Within r²SCAN, MgP2Si (space group P-4m2, #115) is found to have a total magnetic moment per atom of 0.00 μB/atom.

tetragonal Na3O4P was studied in HSE, where its calculated bandgap equals 6.18 eV.

Within HSE, Li3NbO4 (space group C2, #5) is found to have a total magnetic moment per atom of 0.00 μB/atom.

I4K2Sn (space group C2/m, #12) was studied in r²SCAN+rVV10, where its total magnetic moment per atom equals 0.00 μB/atom.